Computed values

Crystal & Space group & System & Functional & ε_zz (z normal to the (0001) plane) [%] \\
\hline
CsRb2Ag3As2 & R-3m, #166 & (0001) biaxial strain, ε = -1.5% & HSE & 1.244 \\
InAl5P2As4 & P3m1 & -1.5% biaxial strain in the (0001) plane & HSE & 0.824 \\
K2NaYCl6 & R-3 & +3% biaxial strain in the (0001) plane & HSE & -2.591 \\
AgSnSb & P3m1, #156 & (0001) biaxial strain, ε = +1% & r²SCAN & -1.552 \\
MgPbSSe & P-6m2 & +0.8% biaxial strain in the (0001) plane & GGA-PBEsol & -0.479 \\
Hf2TiW3C2 & P3m1, #156 & (0001) biaxial strain, ε = +1.5% & r²SCAN & -0.990 \\
Sc3TiSn2N2 & P3m1, #156 & (0001) biaxial strain, ε = -0.8% & r²SCAN & 0.386 \\
ZrTiSe2H2Br2 & R3m, #160 & (0001) biaxial strain, ε = -1.5% & HSE06+D3 & 0.494 \\
Hf2ZrSn2Se10 & P-3m1, #164 & (0001) biaxial strain, ε = -1% & HSE06+D3 & 0.508 \\
Pb3Sn2SSe4 & R3m & -1.5% biaxial strain in the (0001) plane & r²SCAN & 1.518 \\
Zr5SSe9 & P3m1, #156 & (0001) biaxial strain, ε = -1% & HSE06+D3 & 0.421 \\
MgTi3Ru4 & R-3m & +1% biaxial strain in the (0001) plane & r²SCAN & -1.006 \\
PtZn2Ge & P63/mmc & -3% biaxial strain in the (0001) plane & r²SCAN & 1.565 \\
WSSe & P-6m2, #187 & (0001) biaxial strain, ε = -1% & r2SCAN+D3(BJ) & 0.381 \\
Ba3Mn2FeO9 & P3m1, #156 & (0001) biaxial strain, ε = -0.75% & r²SCAN & 0.220 \\
ZnAuSb & P63mc, #186 & (0001) biaxial strain, ε = -3% & GGA-PBEsol & 3.725 \\
Nb4V2Mo3 & P-3m1, #164 & (0001) biaxial strain, ε = +1% & r²SCAN & -1.126 \\
Sn7S2Se2Te3 & R-3m, #166 & (0001) biaxial strain, ε = -1.2% & r²SCAN & 1.335 \\
TaOsAgO6 & P312, #149 & (0001) biaxial strain, ε = +2% & r²SCAN & -2.094 \\
La2GeCl2 & R-3m & +2.4% biaxial strain in the (0001) plane & HSE06+D3 & -2.079 \\
CsCaSbCl6 & P312, #149 & (0001) biaxial strain, ε = +1% & HSE & -1.404 \\
CaRhO6Br & P312, #149 & (0001) biaxial strain, ε = +1.2% & HSE & -1.069 \\
Sc9Al3N2 & P-3m1, #164 & (0001) biaxial strain, ε = +1.5% & r²SCAN & -0.592 \\
Ti2HfVN4 & R3m & +1.5% biaxial strain in the (0001) plane & r²SCAN & -1.065 \\